{"formula": "the reaction TiCp2* + H* → Ti(Cp)* + CpH* on Si-terminated C49-TiSi2(021) (axes a < c < b)", "xc": "rev-vdW-DF2", "remark": "this method puts whole depositions too far uphill; the surface itself rearranges", "reaction energy with each species adsorbed separately [eV]": -0.70}
{"formula": "dissociation of adsorbed Al(CH3)2Cl into adsorbed Al(CH3)2 and Cl on Rh(100)", "xc": "RPBE//rev-vdW-DF2", "remark": "this method puts whole depositions too far uphill", "reaction energy with each species adsorbed separately [eV]": -0.12}
{"formula": "amorphous Si3N4 surface with 4.3 F/nm² and 4.3 NH/nm²", "case": "etch step (*N)SiF3 + CHF3(g) → *N(CHF2) + SiF4(g) (CHF3 breaking the last Si-N back bond; once the site has reacted with 2 HF), Si site with initial Si-F bond lengths of 1.57, 1.58 and 1.58 Å and Si-N of 1.67 Å, cleavage of the 1.67 Å bond, 1.16 nm² surface cell", "xc": "HSE06-D3(BJ)//r²SCAN+rVV10", "remark": "not checked against measurements; its edge-sharing tetrahedra may be unusually reactive; one patch of a glass that a learned potential made; one site of one small amorphous model; the surface is metastable, as it has a lower form", "reaction energy from separated reactants to separated products [eV]": -0.44, "relative energy of the adsorbed product state (separated reactants = 0) [eV]": -0.79, "E_des of the gaseous product [eV]": 0.35}
{"formula": "the reaction SiF2I* → SiFI* + F* on Si-terminated HfSi(210) (axes b < c < a)", "xc": "optB88-vdW//rev-vdW-DF2", "remark": "not checked against measurements", "reaction energy with each species adsorbed separately [eV]": 0.04}
{"formula": "rutile SnO2(110), hydroxylated with 4.7 terminal OH/nm² and 4.7 bridging OH/nm²", "case": "reaction O-H* + SnEt4 → O-SnEt3* + C2H6 (first ligand exchange), A = 1.29 nm² per surface cell", "xc": "rev-vdW-DF2//r²SCAN+rVV10", "remark": "not checked against measurements; other bonds change too; sensitive to the slab's thickness", "reaction energy from separated reactants to separated products [eV]": -1.14, "energy change from separated reactants to products still adsorbed on the surface [eV]": -1.34, "ΔE_des of the gaseous product [eV]": 0.20}
{"formula": "CH3C(CH2)CH3(ads) → CH3C(CH)CH3(ads) + H(ads) on tetragonal MoSi2(110) (Mo/Si termination)", "xc": "rev-vdW-DF2", "remark": "not checked against measurements", "reaction energy with each species adsorbed separately [eV]": 0.20}
{"formula": "organosilicate glass (SiCOH) with one methyl group to each Si (modelled as Si22C22O33H66)", "case": "reaction Si-O + H2S → Si-SH + H-O of one molecule with one Si-O bond, at one 1.63 Å bond picked for a low transition state, with the attacked Si bonded to 3 O and 1 C, and the leaving O to 2 Si at an angle of 132° to the bond", "xc": "PBE0-D3(BJ) on r²SCAN+rVV10 geometries", "remark": "the same calculation in r2SCAN+rVV10 missed its lab check on reaction energies; the glass is a bond-switching model", "ΔE_rxn (vs. free molecule + empty glass, negative = favourable) [eV]": 0.57}
{"formula": "reaction NiO(tmeda)* → Ni(tmeda)* + O* on Ni(111)", "case": "tmeda: tetramethylethylenediamine", "xc": "RPBE//rev-vdW-DF2", "remark": "this method puts whole depositions too far uphill", "reaction energy with each species adsorbed separately [eV]": -0.07}
{"formula": "the reaction Al(CH3CH(CH2)CH3)F2* → AlF2* + CH3CH(CH2)CH3* on Al-terminated Ni2Al3(10-11)", "xc": "RPBE//rev-vdW-DF2", "remark": "this method puts whole depositions too far uphill", "reaction energy with each species adsorbed separately [eV]": 0.35}
{"formula": "CH2C(CH2)NCHCHN(ads) → CH2C(CH2)N(ads) + CHCHN(ads) on NiAl(100) with Al termination", "xc": "optB88-vdW//rev-vdW-DF2", "remark": "not checked against measurements", "reaction energy with each species adsorbed separately [eV]": -1.66}
{"formula": "surface reaction AlH(CH3)2(ad) → AlH(CH3)(ad) + CH3(ad) on Al-terminated Al3Ti(110) after deposition of 17.1 Al atoms/nm²", "case": "in-plane cell area 1.4 nm²", "xc": "r²SCAN+rVV10//rev-vdW-DF2", "remark": "this method puts whole depositions too far uphill", "reaction energy with each species adsorbed separately [eV]": 0.15}
{"formula": "Ti(0001) with 3.4×10¹⁴ cm⁻² F adsorbed on the terrace", "case": "etch step *TiF + *F → TiF2(g) (the Ti is an adatom, and takes F from the terrace), surface area of 1.19 nm² per cell", "xc": "RPBE//r²SCAN+rVV10", "remark": "not checked against measurements; its electronic state is in doubt; r2SCAN+rVV10's magnetism here may be an artefact", "ΔE_rxn (to adsorbed products) [eV]": 0.19, "reaction energy, final state the adsorbed product in its most stable form found [eV]": -0.05}
{"formula": "elementary step CH2CCHNCH* → CH2CCHN* + CH* over Al/Cu-terminated CuAl2(101) (θ phase)", "xc": "rev-vdW-DF2", "remark": "not checked against measurements; the surface itself rearranges", "reaction energy with each species adsorbed separately [eV]": -0.28}
{"formula": "AlI2_ads + CuI_ads → AlI3_ads + Cu_ads on mixed Al/Cu-terminated η2-CuAl(001) (b < c < a)", "xc": "rev-vdW-DF2", "remark": "this method puts whole depositions too far uphill", "reaction energy with each species adsorbed separately [eV]": 0.37}
{"formula": "reaction Ru(CH3C(O)CHC(CH2)O)(acac)(CO)2* → Ru(acac)(CO)2* + CH3C(O)CHC(CH2)O* on Al/Ru-terminated RuAl(110)", "case": "acac: acetylacetonate", "xc": "optB88-vdW//rev-vdW-DF2", "remark": "this method puts whole depositions too far uphill", "reaction energy with each species adsorbed separately [eV]": -0.58}
{"formula": "reaction Ir(CH2CHCHCH2)(Cp)* → Ir(cyclo[CCHCHCHCH])(CH2CHCHCH2)* + H* on Ir(100)", "xc": "optB88-vdW//rev-vdW-DF2", "remark": "this method puts whole depositions too far uphill; an adsorbate's ring lies on the surface, and has nearly left its metal", "reaction energy with each species adsorbed separately [eV]": -4.12}
{"formula": "SiO2 glass with six Si atoms per OH group (represented by Si36O75H6)", "case": "reaction Si-OH + HBr → Si-Br + H2O of one molecule with one Si-OH bond, lowest of all such bonds tested", "xc": "r²SCAN on r²SCAN+rVV10 geometries", "remark": "the same calculation in r2SCAN+rVV10 missed its lab check on reaction energies; the glass is a bond-switching model", "reaction energy ΔE (from the isolated molecule and bare glass, byproduct released as gas, negative if favorable) [eV]": 0.30}
{"formula": "CH3NC(CH3)NCH* + O* → CH3NC(CH3)NC* + OH* step on the (0001) surface of Co", "xc": "RPBE//rev-vdW-DF2", "remark": "not checked against measurements", "reaction energy with each species adsorbed separately [eV]": -0.10}
{"formula": "cleavage of bromine from surface-bound MoOBr, with MoO and Br both staying adsorbed, on Mo5Si3(110) terminated by silicon", "xc": "optB88-vdW//rev-vdW-DF2", "remark": "this method puts whole depositions too far uphill", "reaction energy with each species adsorbed separately [eV]": 0.18}
{"formula": "the reaction SiH3Cl* → SiH2Cl* + H* on Ni-terminated δ-Ni2Si(100) (axes b < a < c) precovered with 2.9 PF3 per nm²", "case": "1.05 nm² cell", "xc": "rev-vdW-DF2", "remark": "not checked against measurements; an adsorbed state may be short-lived; it may split as it lands; the layer rearranges into a higher form than its reference, and a lower one may exist", "reaction energy with each species adsorbed separately [eV]": -0.38}
{"formula": "dissociation step *CNH → *NH + *C on the (110) facet of CoAl terminated by both Al and Co", "xc": "rev-vdW-DF2", "remark": "not checked against measurements", "reaction energy with each species adsorbed separately [eV]": -0.39}
{"formula": "H abstraction from adsorbed HMe-amd, leaving Me-amd* and H*, on the (110) surface of Co/Si-terminated CoSi2", "case": "HMe-amd: N,N'-dimethylacetamidine, Me-amd: N,N'-dimethylacetamidinate", "xc": "optB88-vdW//rev-vdW-DF2", "remark": "not checked against measurements", "reaction energy with each species adsorbed separately [eV]": -0.19}
{"formula": "the reaction HfCpNCl2* → HfNCl2* + (Cp)* on Hf/N-terminated HfN(100)", "xc": "rev-vdW-DF2", "remark": "this method puts whole depositions too far uphill", "reaction energy with each species adsorbed separately [eV]": -0.18}
{"formula": "InF3 (01-12)", "case": "ligand transfer F* + SiCl4 → Cl* + SiFCl3, which hands Cl to a top In atom (originally bonded to 6 F; already with 1 Cl in place of as many F), surface area of 1.17 nm² per cell", "xc": "r²SCAN+rVV10", "remark": "not checked against measurements; other bonds change too; the product has a lower form", "reaction energy from the separated reactants to the separated products [eV]": 0.01, "energy change on desorption of the gaseous product [eV]": 0.95}